## Sc5Co4Cu(110) slab (#123), 8.7 Å slab
DFT-HSE06 results
mean density of states in a window of roughly ±0.2 eV centred on E_F: 0.571 states/eV per atom